formula & case & functional & remark & result \\
\hline
the aqueous equilibrium [Au(CH2N5)(H2O)] ⇌ [Au(CH2N5)(OH)]⁻ + H⁺ & ligand, in any protonation state: 5-aminotetrazolate & ωB97M-V/SMD//B3LYP-D4 with 12 explicit outer waters & this method missed its lab check; the method's mean absolute error on like measurements is 1.6 log units & pKa at 25 °C 6.5; standard Gibbs energy of reaction at 25 °C 36.9 kJ/mol \\
aqueous equilibrium [Cd(C6H6O7)(H2O)3] + 2 H2O ⇌ [Cd(C6H5O7)(H2O)5]⁻ + H⁺ & ligand, in any protonation state: citrate & PBE0-D3(BJ)/SMD//B3LYP-D4 with no outer waters and a literature proton hydration energy & the same calculation in ωB97M-V/SMD missed its lab check; the method's mean absolute error on like measurements is 4.1 log units & pKa at 25 °C 9.3 \\
H⁺ release from aqueous [Pb(C$_{2}$H$_{3}$O$_{2}$)(H$_{2}$O)$_{3}$]⁺ with elimination of H$_{2}$O to form dissolved [Pb(C$_{2}$H$_{3}$O$_{2}$)(OH)(H$_{2}$O)] & ligand, in any protonation state: acetate & LC-ωPBE-D3(BJ)/SMD//B3LYP-D4 with no outer waters and a literature proton hydration energy & the same calculation in ωB97M-V/SMD missed its lab check; the method's mean absolute error on like measurements is 4.1 log units & pKa at 25 °C 8.6 \\
aqueous-phase deprotonation reaction [Ce(C$_{4}$H$_{5}$O$_{6}$)(H$_{2}$O)$_{6}$]²⁺ → [Ce(C$_{4}$H$_{4}$O$_{6}$)(H$_{2}$O)$_{6}$]⁺ + H⁺ & ligand, in any protonation state: L-tartrate & LC-ωPBE-D3(BJ)/SMD//B3LYP-D4 with no outer waters and a literature proton hydration energy & the same calculation in ωB97M-V/SMD missed its lab check; the method's mean absolute error on like measurements is 4.1 log units & pKa at 25 °C 2.0 \\
dissociation of aqueous [B(C$_{3}$H$_{3}$O$_{4}$)(OH)$_{2}$(H$_{2}$O)] into [B(C$_{3}$H$_{2}$O$_{4}$)(OH)$_{2}$]⁻, H⁺ and H$_{2}$O & ligand, in any protonation state: malonate & LC-ωPBE-D3(BJ)/SMD//B3LYP-D4 with no outer waters and a literature proton hydration energy & the same calculation in ωB97M-V/SMD missed its lab check; the method's mean absolute error on like measurements is 4.1 log units & pKa at 25 °C -6.1 \\
aqueous-phase deprotonation reaction [Sc(C$_{2}$HO$_{4}$)(H$_{2}$O)$_{5}$]²⁺ → [Sc(C$_{2}$O$_{4}$)(H$_{2}$O)$_{5}$]⁺ + H⁺ & ligand, in any protonation state: oxalate & LC-ωPBE-D3(BJ)/SMD//B3LYP-D4 with no outer waters and a literature proton hydration energy & the same calculation in ωB97M-V/SMD missed its lab check; the method's mean absolute error on like measurements is 4.1 log units & pKa at 25 °C -3.6 \\
[Pb(C$_{6}$H$_{5}$N$_{3}$)(H$_{2}$O)$_{4}$]²⁺ + H$_{2}$O ⇌ [Pb(C$_{6}$H$_{4}$N$_{3}$)(H$_{2}$O)$_{5}$]⁺ + H⁺ (aq) & ligand, in any protonation state: benzotriazole & LC-ωPBE-D3(BJ)/SMD//B3LYP-D4 with no outer waters and a literature proton hydration energy & the same calculation in ωB97M-V/SMD missed its lab check; the method's mean absolute error on like measurements is 4.1 log units & pKa at 25 °C 8.7 \\
the aqueous equilibrium [Ca(C2HO4)(H2O)6]⁺ ⇌ [Ca(C2O4)(H2O)6] + H⁺ & ligand, in any protonation state: oxalate & ωB97M-V/C-PCM//B3LYP-D4 with no outer waters and a literature proton hydration energy & the same calculation in ωB97M-V/SMD missed its lab check & pKa at 25 °C 4.3 \\